CsRbMg2Bi2 (space group P4mm) by r²SCAN => elastic Debye temperature 145.8 K
Ba4 Bi2 S1 (space group I4/mmm) by PBE0 => theoretical band gap 1.48 eV
Ge2 Hf1 O8 Zr1 (space group C2/m) by revTPSS => hole mass (harmonic mean over directions) 1.640 m_e
As2 Ca1 Pd2 Sc1 (space group P$\bar{3}$m1) by GGA-PBEsol => density of states within about 0.2 eV of the Fermi level 0.347 states/eV per atom